Relaxed structures from a DFT study of Sn on Cd's site in CdTe (F-43m)

They can include metastable forms and reference structures, such as a clean host or a free molecule. Learned potentials proposed many of the starting structures, and made any amorphous part.

A periodic cell (Cd127SnTe128, charge +2), relaxed in DD-r2SCAN (13.3% exact exchange):
256
Lattice="-13.0835 13.0835 13.0835 13.0835 -13.0835 13.0835 13.0835 13.0835 -13.0835" pbc="T T T"
Cd 9.811 13.084 -9.812
Te 11.45 11.445 -8.183
Cd 9.816 9.807 -6.559
Cd 6.544 6.545 -6.542
Te 8.172 4.914 -4.898
Te 14.719 4.906 -4.907
Te 4.905 8.178 -4.905
Te 11.441 8.174 -4.909
Te 8.172 11.444 -4.925
Cd 6.544 3.27 -3.267
Cd 19.627 3.268 -3.251
Cd 3.274 6.546 -3.266
Cd 9.811 6.546 -3.267
Cd 16.358 6.537 -3.275
Cd 6.544 9.816 -3.29
Cd 13.102 9.793 -3.301
Cd 3.274 13.083 -3.267
Cd 9.811 13.083 -3.329
Cd 6.52 16.374 -3.301
Te 11.444 11.451 -1.669
Te 8.179 14.716 -1.669
Te 1.637 1.63 -1.632
Te 21.255 1.64 -1.616
Te 4.905 4.908 -1.635
Te 11.441 4.903 -1.638
Te 17.989 4.906 -1.637
Te 1.636 8.178 -1.635
Te 8.168 8.195 -1.618
Te 14.719 8.176 -1.637
Te 4.922 11.44 -1.618
Te 4.904 17.991 -1.636
Cd 9.899 9.759 -0.054
Cd 13.136 12.996 -0.054
Cd 6.487 13.171 -0.053
Cd 9.724 16.408 -0.054
Cd 0.004 0.004 0.018
Cd 19.618 -0.004 0.017
Cd 3.273 3.27 0.004
Cd 9.816 3.254 -0.005
Cd 16.357 3.267 0.001
Cd -0.002 6.545 0.004
Cd 6.544 6.522 0.003
Cd 13.102 6.511 -0.02
Cd 3.25 9.816 0.003
Cd 3.239 16.374 -0.02
Te 1.636 -1.638 1.64
Te 8.173 -1.629 1.632
Te 14.72 -1.631 1.633
Te 21.256 -1.639 1.642
Te -1.633 1.639 1.642
Te 4.903 1.631 1.633
Te 11.45 1.629 1.632
Te 17.986 1.638 1.64
Te 1.642 4.914 1.632
Te 8.172 4.887 1.631
Te 14.721 4.903 1.641
Te 11.444 8.144 1.639
Te 4.922 8.194 1.627
Te 1.615 11.444 1.631
Te 4.871 14.716 1.639
Te 1.631 17.993 1.641
Te -1.634 21.259 1.64
Te 8.2 11.472 1.66
Te 11.423 14.695 1.659
Cd 13.136 9.759 3.183
Cd 6.487 16.408 3.183
Cd 6.535 -3.254 3.267
Cd 13.088 -3.254 3.275
Cd 3.27 0 3.271
Cd 9.811 0 3.271
Cd 16.353 0 3.271
Cd 0.006 3.278 3.269
Cd 6.535 3.254 3.276
Cd 13.088 3.254 3.267
Cd 19.617 3.278 3.273
Cd -3.272 6.542 3.271
Cd 3.274 6.546 3.271
Cd 9.811 6.483 3.271
Cd 16.349 6.546 3.272
Cd -0.019 9.807 3.276
Cd -3.272 13.084 3.271
Cd 3.211 13.083 3.271
Sn 9.812 13.083 3.271
Cd -0.019 16.36 3.267
Cd -3.272 19.625 3.271
Cd 3.274 19.621 3.272
Cd 0.006 22.889 3.273
Cd 6.487 9.759 3.359
Te 8.172 -4.888 4.911
Te 14.721 -4.903 4.901
Te 4.903 -1.631 4.91
Te 11.45 -1.629 4.91
Te 17.986 -1.638 4.902
Te 1.636 1.638 4.902
Te 8.173 1.629 4.91
Te 14.72 1.631 4.91
Te 21.256 1.639 4.9
Te -1.634 4.908 4.902
Te 4.902 4.903 4.901
Te 11.451 4.888 4.911
Te 17.98 4.914 4.911
Te 8.179 8.144 4.904
Te -4.903 8.175 4.91
Te 1.631 8.174 4.901
Te 14.7 8.194 4.915
Te -1.643 11.445 4.91
Te 4.871 11.451 4.904
Te 11.423 11.472 4.883
Te -4.901 14.722 4.91
Te 1.615 14.723 4.911
Te 8.2 14.695 4.883
Te -1.641 17.992 4.91
Te 4.922 17.972 4.915
Te 1.642 21.253 4.91
Cd 6.544 -6.523 6.539
Cd 3.273 -3.27 6.538
Cd 9.816 -3.254 6.548
Cd 16.357 -3.267 6.542
Cd 0.004 -0.004 6.525
Cd 6.533 0.002 6.549
Cd 13.09 -0.002 6.549
Cd 19.618 0.004 6.525
Cd -3.277 3.277 6.525
Cd 3.266 3.267 6.542
Cd 9.807 3.254 6.548
Cd 16.349 3.27 6.538
Cd -0.005 6.538 6.542
Cd 13.079 6.523 6.539
Cd -3.27 9.805 6.549
Cd -6.526 13.088 6.548
Cd -0.019 13.079 6.548
Cd -3.274 16.362 6.549
Cd 3.25 16.351 6.539
Cd -0.002 19.622 6.538
Cd 13.102 -6.511 6.562
Cd 6.52 6.511 6.562
Cd 3.239 9.793 6.562
Cd 9.723 9.759 6.596
Cd 6.487 12.996 6.596
Te 14.719 -8.176 8.179
Te 4.906 -4.908 8.177
Te 11.441 -4.903 8.18
Te 1.637 -1.63 8.174
Te 8.173 -1.631 8.18
Te 14.726 -1.639 8.186
Te -1.632 1.64 8.159
Te 4.897 1.639 8.186
Te 11.45 1.631 8.18
Te 17.985 1.63 8.174
Te -4.902 4.909 8.174
Te 1.634 4.906 8.179
Te 8.181 4.903 8.181
Te 14.717 4.908 8.177
Te -1.633 8.169 8.186
Te 4.904 8.176 8.179
Te 11.455 8.195 8.16
Te -4.903 11.445 8.18
Te 14.701 11.44 8.16
Te 1.631 11.454 8.181
Te 8.179 11.451 8.211
Te -8.175 14.713 8.181
Te -1.641 14.722 8.18
Te 4.922 14.727 8.16
Te 11.444 14.716 8.211
Te 8.168 17.972 8.16
Cd 13.102 -9.793 9.843
Cd 9.811 -6.546 9.809
Cd 6.544 -3.27 9.809
Cd 13.082 -3.267 9.817
Cd 3.266 0.001 9.817
Cd 9.811 0 9.813
Cd -0.005 3.268 9.794
Cd 6.541 3.267 9.817
Cd 13.079 3.27 9.809
Cd -3.272 6.538 9.817
Cd 3.265 6.537 9.817
Cd 9.812 6.546 9.809
Cd 16.349 6.546 9.809
Cd -6.542 9.816 9.809
Cd -0.005 9.813 9.817
Cd 6.52 9.793 9.843
Cd 13.079 9.816 9.832
Cd -3.272 13.084 9.813
Cd 3.273 13.084 9.809
Cd -0.002 16.351 9.809
Cd 9.811 13.083 9.871
Te 8.172 -4.914 11.44
Te 4.908 -1.63 11.445
Te 11.442 -1.638 11.446
Te 8.18 1.638 11.446
Te 14.714 1.63 11.445
Te 4.904 4.906 11.449
Te 11.451 4.914 11.44
Te -4.902 8.181 11.445
Te 1.634 8.176 11.449
Te 14.717 8.178 11.447
Te -8.186 11.444 11.44
Te -1.634 11.453 11.446
Te -4.911 14.715 11.446
Te 1.642 14.723 11.44
Te 11.441 -8.174 11.452
Te 1.617 1.644 11.466
Te -1.628 4.889 11.466
Te 8.181 8.174 11.452
Te 11.451 11.444 11.467
Te 4.902 11.453 11.452
Cd 9.816 -9.807 13.101
Cd 6.544 -6.546 13.084
Cd 3.3 -3.291 13.064
Cd 9.81 -3.278 13.076
Cd 6.558 -0.004 13.078
Cd 13.065 0.004 13.078
Cd 3.289 3.268 13.087
Cd 9.813 3.278 13.076
Cd 6.541 6.538 13.087
Cd 13.079 6.546 13.084
Cd -6.563 6.572 13.064
Cd -0.004 6.561 13.087
Cd -9.818 9.816 13.084
Cd -3.277 9.83 13.078
Cd 3.266 9.813 13.087
Cd 9.807 9.807 13.101
Cd -6.55 13.082 13.076
Cd 0.006 13.085 13.076
Te 8.173 -8.175 14.724
Te 4.908 -4.909 14.725
Te 11.442 -4.909 14.716
Te 1.668 -1.633 14.722
Te 8.182 -1.639 14.716
Te 4.924 1.64 14.715
Te 11.441 1.639 14.716
Te -4.905 4.94 14.722
Te 1.617 4.889 14.711
Te 8.18 4.908 14.716
Te -8.181 8.18 14.725
Te -1.632 8.196 14.715
Te 4.897 8.169 14.715
Cd 6.558 -3.277 16.35
Cd 3.328 0 16.355
Cd 0.053 3.325 16.442
Cd 6.558 3.277 16.359
Cd 3.266 6.538 16.354
Cd -3.272 6.6 16.355
Cd 6.533 9.805 16.353
Te 4.924 -1.64 17.994
Te 1.668 1.632 17.987
Te -1.64 4.94 17.987
Te 4.908 4.909 17.985
Te 8.173 8.175 17.986
Cd 6.541 -6.538 19.622
Cd 3.289 -3.268 19.622
Cd 3.3 3.291 19.645
Cd 0.053 0.088 19.679
Cd -3.184 3.325 19.679
Te 4.904 -4.906 21.261
Cd 3.266 -0.001 22.893

A periodic cell (Cd127SnTe128, charge +1, net moment 1 μB), relaxed in DD-r2SCAN (13.3% exact exchange):
256
Lattice="-13.0835 13.0835 13.0835 13.0835 -13.0835 13.0835 13.0835 13.0835 -13.0835" pbc="T T T"
Cd 13.041 9.764 -9.764
Cd 9.764 13.042 -9.764
Te 8.177 8.178 -8.178
Te 14.728 8.169 -8.169
Te 11.448 11.449 -8.161
Te 8.168 14.728 -8.168
Cd 6.54 6.541 -6.541
Cd 13.082 6.533 -6.533
Cd 9.803 9.803 -6.527
Cd 6.532 13.082 -6.533
Te 8.18 4.909 -4.909
Te 14.721 4.904 -4.904
Te 4.908 8.18 -4.909
Te 11.45 8.176 -4.904
Te 8.176 11.451 -4.904
Te 4.903 14.722 -4.904
Cd 6.555 3.272 -3.272
Cd 13.082 3.27 -3.27
Cd 19.61 3.281 -3.281
Cd 9.814 6.541 -3.269
Cd 16.352 6.543 -3.269
Cd 3.272 6.556 -3.272
Cd 6.54 9.814 -3.269
Cd 13.081 9.81 -3.263
Cd 3.269 13.083 -3.27
Cd 9.81 13.082 -3.263
Cd 6.542 16.352 -3.269
Cd 3.28 19.61 -3.281
Te 1.692 1.692 -1.692
Te 8.185 1.638 -1.638
Te 14.717 1.635 -1.635
Te 21.244 1.635 -1.635
Te 4.915 4.915 -1.645
Te 11.449 4.907 -1.636
Te 17.988 4.907 -1.633
Te 1.637 8.185 -1.638
Te 8.18 8.18 -1.638
Te 14.719 8.177 -1.634
Te 4.907 11.45 -1.636
Te 11.448 11.448 -1.634
Te 1.635 14.718 -1.635
Te 8.176 14.72 -1.634
Te 4.907 17.988 -1.633
Te 1.634 21.245 -1.635
Sn 0 0 0
Cd 6.569 0 0
Cd 13.083 0 0
Cd 19.597 0 0
Cd 3.319 3.319 0.042
Cd 9.82 3.273 0.002
Cd 16.347 3.273 -0.002
Cd 13.083 6.542 0
Cd 0 6.569 0
Cd 6.55 6.551 0.002
Cd 3.273 9.82 0.002
Cd 9.813 9.814 0.001
Cd 0 13.084 0
Cd 6.541 13.083 0
Cd 3.273 16.347 -0.002
Cd 0 19.598 0
Te 8.185 -1.638 1.638
Te 14.717 -1.635 1.635
Te 21.244 -1.635 1.635
Te 4.922 1.635 1.635
Te 11.449 1.635 1.635
Te 17.982 1.638 1.638
Te 1.634 4.922 1.635
Te 8.179 4.907 1.633
Te 14.717 4.907 1.636
Te -1.638 8.185 1.638
Te 4.907 8.179 1.633
Te 11.447 8.176 1.634
Te 1.635 11.449 1.635
Te 8.176 11.447 1.634
Te -1.636 14.718 1.635
Te 4.907 14.717 1.636
Te 1.637 17.982 1.638
Te -1.635 21.245 1.635
Te 1.692 -1.692 1.692
Te -1.693 1.692 1.692
Cd 6.555 -3.272 3.272
Cd 13.082 -3.27 3.27
Cd 19.61 -3.281 3.281
Cd 3.319 0.042 3.319
Cd 9.82 0.002 3.274
Cd 16.346 -0.002 3.274
Cd 0.041 3.319 3.319
Cd 6.556 3.281 3.281
Cd 13.084 3.27 3.27
Cd 19.611 3.272 3.272
Cd 9.814 6.543 3.269
Cd 16.352 6.541 3.268
Cd -3.272 6.556 3.272
Cd 3.28 6.557 3.281
Cd 0.001 9.82 3.273
Cd 6.542 9.815 3.269
Cd 13.085 9.81 3.263
Cd -3.27 13.083 3.27
Cd 3.27 13.084 3.27
Cd 9.81 13.085 3.263
Cd -0.002 16.347 3.273
Cd 6.54 16.353 3.269
Cd -3.281 19.61 3.281
Cd 3.271 19.611 3.272
Te 8.18 -4.909 4.909
Te 14.721 -4.903 4.904
Te 4.915 -1.645 4.915
Te 11.449 -1.636 4.907
Te 17.988 -1.633 4.907
Te 1.634 1.635 4.922
Te 8.179 1.633 4.908
Te 14.717 1.636 4.907
Te -1.645 4.915 4.915
Te 4.906 4.906 4.906
Te 11.445 4.904 4.903
Te 17.986 4.909 4.909
Te -4.909 8.18 4.909
Te 1.632 8.179 4.908
Te 8.174 8.175 4.903
Te 14.716 8.176 4.904
Te -1.636 11.45 4.907
Te 4.903 11.445 4.904
Te 11.445 11.446 4.898
Te -4.904 14.722 4.903
Te 1.636 14.717 4.907
Te 8.176 14.716 4.904
Te -1.633 17.988 4.907
Te 4.908 17.987 4.909
Cd 6.54 -6.541 6.541
Cd 13.082 -6.533 6.533
Cd 9.814 -3.268 6.541
Cd 16.352 -3.269 6.543
Cd 13.083 0 6.542
Cd 9.815 3.269 6.543
Cd 16.352 3.269 6.541
Cd -6.541 6.541 6.541
Cd 6.542 6.543 6.543
Cd 13.085 6.533 6.533
Cd -3.269 9.814 6.541
Cd 3.269 9.815 6.543
Cd 9.811 9.812 6.528
Cd -6.533 13.082 6.533
Cd 0 13.083 6.542
Cd 6.533 13.085 6.533
Cd -3.27 16.352 6.543
Cd 3.268 16.353 6.541
Cd 3.272 -3.272 6.556
Cd 0 0 6.569
Cd 6.55 0.002 6.551
Cd -3.272 3.272 6.556
Cd 3.28 3.281 6.557
Cd 0.001 6.551 6.551
Te 8.177 -8.178 8.178
Te 14.728 -8.169 8.169
Te 4.908 -4.909 8.18
Te 11.45 -4.904 8.176
Te 1.637 -1.638 8.185
Te 8.18 -1.638 8.18
Te 14.719 -1.634 8.177
Te -1.638 1.638 8.185
Te 4.907 1.633 8.179
Te 11.447 1.634 8.177
Te -4.909 4.909 8.18
Te 1.632 4.908 8.179
Te 8.174 4.903 8.175
Te 14.716 4.904 8.176
Te -8.178 8.178 8.178
Te -1.639 8.18 8.18
Te 4.903 8.175 8.175
Te 11.438 8.168 8.169
Te 1.633 11.447 8.176
Te 8.168 11.439 8.169
Te -4.905 11.451 8.176
Te -8.169 14.728 8.168
Te -1.634 14.72 8.176
Te 4.904 14.716 8.176
Cd 13.041 -9.764 9.764
Cd 9.803 -6.527 9.803
Cd 6.54 -3.269 9.814
Cd 13.081 -3.263 9.81
Cd 3.273 0.002 9.82
Cd 9.813 0.001 9.814
Cd 0.001 3.274 9.82
Cd 6.542 3.269 9.815
Cd 13.085 3.264 9.81
Cd -3.269 6.541 9.814
Cd 3.269 6.543 9.815
Cd 9.811 6.528 9.812
Cd -6.527 9.803 9.803
Cd 0 9.814 9.814
Cd 6.527 9.812 9.812
Cd 13.125 9.764 9.764
Cd -9.764 13.042 9.764
Cd -3.264 13.082 9.81
Cd 3.263 13.085 9.81
Cd 9.764 13.125 9.764
Te 11.449 -8.161 11.449
Te 4.907 -1.636 11.45
Te 11.448 -1.634 11.448
Te 1.635 1.635 11.449
Te 8.176 1.634 11.447
Te -1.637 4.907 11.45
Te 4.903 4.904 11.445
Te 11.445 4.899 11.446
Te 1.633 8.177 11.447
Te 8.168 8.169 11.439
Te -8.162 11.449 11.449
Te -1.635 11.448 11.448
Te 4.898 11.446 11.446
Te 11.391 11.391 11.391
Te 8.176 -4.904 11.451
Te -4.905 8.176 11.451
Cd 9.764 -9.764 13.042
Cd -9.764 9.764 13.042
Cd 6.532 -6.533 13.082
Cd 3.269 -3.27 13.083
Cd 9.81 -3.263 13.082
Cd 0 0 13.084
Cd 6.541 0 13.084
Cd -3.27 3.27 13.083
Cd 3.269 3.27 13.084
Cd 9.81 3.263 13.085
Cd -6.533 6.533 13.082
Cd 0 6.542 13.084
Cd 6.532 6.533 13.085
Cd -3.264 9.81 13.082
Cd 3.263 9.81 13.085
Cd 9.764 9.764 13.125
Te 8.168 -8.168 14.728
Te 4.903 -4.903 14.722
Te 1.635 -1.635 14.718
Te 8.176 -1.634 14.72
Te -1.636 1.635 14.718
Te 4.907 1.636 14.717
Te -4.904 4.904 14.722
Te 1.636 4.907 14.717
Te 8.176 4.904 14.716
Te -8.169 8.169 14.728
Te -1.634 8.177 14.72
Te 4.904 8.176 14.716
Cd 3.273 -0.002 16.347
Cd -0.002 3.274 16.347
Cd 6.542 -3.269 16.352
Cd 6.54 3.269 16.353
Cd -3.27 6.543 16.352
Cd 3.268 6.541 16.353
Te 4.907 -1.633 17.988
Te 1.637 1.638 17.982
Te -1.633 4.908 17.988
Te 4.908 4.909 17.987
Cd 3.28 -3.281 19.61
Cd 0 0 19.598
Cd -3.281 3.281 19.61
Cd 3.272 3.272 19.611
Te 1.634 -1.635 21.245
Te -1.635 1.635 21.245

A periodic cell (Cd127SnTe128), relaxed in DD-r2SCAN (13.3% exact exchange):
256
Lattice="-13.0835 13.0835 13.0835 13.0835 -13.0835 13.0835 13.0835 13.0835 -13.0835" pbc="T T T"
Sn 13.085 9.813 -9.812
Te 8.176 8.176 -8.176
Te 14.848 8.046 -8.047
Te 11.317 11.577 -8.048
Cd 6.539 6.541 -6.541
Cd 13.081 6.489 -6.489
Cd 9.76 9.811 -6.49
Te 8.179 4.908 -4.908
Te 14.73 4.868 -4.868
Te 4.905 8.177 -4.906
Te 11.446 8.176 -4.905
Te 8.138 11.459 -4.868
Cd 6.544 3.273 -3.273
Cd 19.627 3.268 -3.268
Cd 9.812 6.541 -3.269
Cd 16.359 6.536 -3.262
Cd 13.083 9.813 -3.271
Cd 3.268 13.082 -3.269
Cd 9.807 13.089 -3.263
Cd 6.539 16.357 -3.268
Cd 3.271 19.625 -3.273
Cd 13.079 3.246 -3.246
Cd 6.516 9.809 -3.246
Te 8.185 1.641 -1.641
Te 14.72 1.619 -1.619
Te 21.262 1.633 -1.633
Te 4.911 4.914 -1.641
Te 11.448 4.906 -1.634
Te 17.995 4.901 -1.627
Te 1.633 8.176 -1.634
Te 8.176 8.177 -1.634
Te 14.719 8.176 -1.638
Te 11.447 11.449 -1.638
Te 4.89 11.45 -1.619
Te 1.634 14.718 -1.635
Te 8.171 14.724 -1.627
Te 4.904 17.992 -1.633
Te 1.636 21.26 -1.636
Cd 6.549 0.006 -0.005
Cd 13.08 -0.011 0.011
Cd 19.623 0 0
Cd 3.276 3.279 -0.005
Cd 9.815 3.272 0.002
Cd 16.353 3.269 0.003
Cd 0 6.539 0
Cd 6.543 6.544 0.002
Cd 13.084 6.542 -0.002
Cd 3.26 9.809 0.011
Cd 9.812 9.813 -0.002
Cd -0.001 13.086 0
Cd 6.54 13.082 0.003
Cd 3.271 16.352 0
Te 1.765 -1.505 1.505
Te 8.174 -1.635 1.635
Te 14.722 -1.64 1.64
Te 21.259 -1.634 1.634
Te 11.447 1.635 1.638
Te 17.988 1.635 1.636
Te 4.944 1.674 1.625
Te 1.636 4.904 1.635
Te 8.192 4.922 1.634
Te 14.716 4.907 1.635
Te -1.632 8.173 1.64
Te 4.905 8.176 1.638
Te 11.452 8.181 1.632
Te 8.178 11.446 1.635
Te 14.714 11.444 1.632
Te 1.63 11.452 1.64
Te -1.637 14.721 1.635
Te 4.906 14.718 1.636
Te 1.636 17.989 1.634
Cd 6.541 -3.271 3.271
Cd 13.083 -3.271 3.271
Cd 19.624 -3.271 3.271
Cd 9.81 0 3.27
Cd 16.356 0 3.272
Cd 3.322 0.051 3.272
Cd 22.844 0.052 3.269
Cd -0.001 3.271 3.271
Cd 6.566 3.296 3.275
Cd 13.083 3.271 3.271
Cd 19.6 3.296 3.268
Cd -3.271 6.539 3.272
Cd 3.27 6.539 3.27
Cd 9.823 6.552 3.274
Cd 16.343 6.552 3.268
Cd 0 9.813 3.271
Cd 6.541 9.813 3.271
Cd 13.083 9.813 3.271
Cd -3.271 13.086 3.27
Cd 3.27 13.086 3.272
Cd 9.823 13.073 3.268
Cd 6.566 16.33 3.267
Cd -0.001 16.354 3.271
Cd 3.322 19.573 3.27
Te 8.174 -4.907 4.907
Te 14.722 -4.902 4.902
Te 4.906 -1.634 4.908
Te 11.444 -1.64 4.902
Te 17.992 -1.635 4.907
Te 1.636 1.636 4.908
Te 8.177 1.636 4.906
Te 14.719 1.635 4.905
Te 21.222 1.674 4.918
Te -1.637 4.904 4.907
Te 4.906 4.907 4.906
Te 11.449 4.907 4.907
Te 17.973 4.922 4.909
Te -4.906 8.176 4.905
Te 1.631 8.173 4.902
Te 8.177 8.179 4.907
Te 14.714 8.181 4.91
Te 4.905 11.449 4.905
Te 11.452 11.444 4.91
Te -1.632 11.452 4.902
Te -4.907 14.718 4.906
Te 1.636 14.721 4.907
Te 8.193 14.703 4.909
Te -1.637 17.989 4.908
Te 4.944 17.951 4.918
Cd 6.549 -6.547 6.548
Cd 13.08 -6.531 6.531
Cd 9.81 -3.272 6.542
Cd 16.356 -3.27 6.542
Cd 6.543 0 6.542
Cd 13.086 -0.01 6.532
Cd 19.617 0.006 6.548
Cd -3.277 3.279 6.548
Cd 3.271 3.273 6.542
Cd 9.813 3.269 6.539
Cd 16.351 3.272 6.541
Cd -0.001 6.539 6.542
Cd 6.54 6.543 6.539
Cd 13.082 6.542 6.544
Cd -3.261 9.809 6.531
Cd 3.26 9.816 6.532
Cd 9.812 9.812 6.544
Cd -6.541 13.082 6.539
Cd 0 13.086 6.542
Cd 6.543 13.081 6.541
Cd 3.276 16.346 6.547
Cd -3.272 16.352 6.542
Cd 3.322 -3.27 6.593
Cd 0.001 0.051 6.593
Te 8.185 -8.183 8.183
Te 14.72 -8.161 8.161
Te 4.944 -4.917 8.216
Te 11.447 -4.904 8.177
Te 1.636 -1.634 8.178
Te 8.177 -1.636 8.178
Te 14.719 -1.637 8.177
Te 4.904 1.633 8.175
Te 11.446 1.62 8.162
Te 17.981 1.641 8.183
Te -1.647 1.673 8.215
Te -4.912 4.914 8.183
Te 1.635 4.907 8.178
Te 8.171 4.901 8.17
Te 14.718 4.906 8.176
Te -8.178 8.177 8.176
Te -1.634 8.176 8.177
Te 4.89 8.175 8.162
Te 11.447 8.176 8.18
Te 1.633 11.449 8.177
Te 8.176 11.448 8.176
Te -4.891 11.45 8.161
Te -1.636 14.718 8.178
Te 4.911 14.711 8.183
Cd 13.079 -9.788 9.788
Cd 9.815 -6.54 9.814
Cd 16.352 -6.539 9.811
Cd 6.566 -3.267 9.837
Cd 13.083 -3.271 9.813
Cd 3.271 0 9.815
Cd 9.813 -0.003 9.811
Cd 13.086 3.247 9.789
Cd 0.003 3.295 9.837
Cd 6.539 3.268 9.81
Cd -3.27 6.544 9.815
Cd 3.268 6.543 9.811
Cd 9.807 6.536 9.805
Cd -6.517 9.809 9.788
Cd -0.001 9.813 9.813
Cd 6.517 9.816 9.789
Cd 13.083 9.813 9.813
Cd -3.269 13.082 9.811
Cd 3.269 13.081 9.814
Cd 9.812 13.084 9.811
Te 14.73 -11.41 11.41
Te 11.448 -8.176 11.448
Te 4.906 -1.636 11.449
Te 11.449 -1.635 11.449
Te 1.635 1.636 11.449
Te 8.171 1.628 11.443
Te 4.898 4.901 11.443
Te 11.437 4.869 11.411
Te -4.906 8.178 11.448
Te 1.636 8.179 11.449
Te 8.139 8.166 11.411
Te -1.637 11.446 11.449
Te 4.905 11.448 11.448
Te 11.446 11.449 11.447
Te -8.139 11.459 11.41
Te 8.192 -4.908 11.464
Te -1.638 4.922 11.464
Cd 13.081 -13.031 13.031
Cd 13.085 6.491 13.033
Cd -9.761 9.811 13.032
Cd 9.761 9.814 13.033
Cd 9.812 -9.811 13.083
Cd 6.543 -6.541 13.086
Cd 3.27 -3.272 13.081
Cd 9.823 -3.268 13.094
Cd -0.001 0 13.081
Cd 6.54 -0.003 13.085
Cd -3.27 3.272 13.086
Cd 3.268 3.269 13.085
Cd 9.807 3.263 13.078
Cd -6.54 6.541 13.083
Cd 6.533 6.536 13.078
Cd 0.003 6.552 13.094
Cd -3.274 9.813 13.084
Cd 3.273 9.812 13.084
Te 11.319 8.049 14.591
Te 11.446 -11.447 14.718
Te 8.176 -8.176 14.719
Te 4.905 -4.905 14.718
Te 8.177 -1.635 14.721
Te -1.634 1.634 14.718
Te 4.89 1.62 14.717
Te -4.906 4.906 14.719
Te 1.636 4.907 14.721
Te 8.139 4.869 14.708
Te -8.177 8.176 14.718
Te -1.64 8.181 14.723
Te 4.908 8.176 14.718
Cd 6.541 -3.271 16.355
Cd 3.26 -0.01 16.358
Cd 6.517 3.247 16.358
Cd -0.001 3.271 16.355
Cd -3.274 6.542 16.355
Cd 3.273 6.542 16.354
Cd 9.761 6.491 16.356
Te 4.905 -1.637 17.991
Te 1.633 1.634 17.991
Te -1.637 4.907 17.988
Te 4.905 4.906 17.99
Cd 6.54 -6.539 19.624
Cd 3.27 -3.27 19.628
Cd 0 0 19.628
Cd -3.269 3.269 19.624
Cd 3.269 3.272 19.623
Te 1.636 -1.635 21.263
Te -1.636 1.635 21.26
Te 4.911 1.641 21.253
Cd 3.276 0.005 22.888
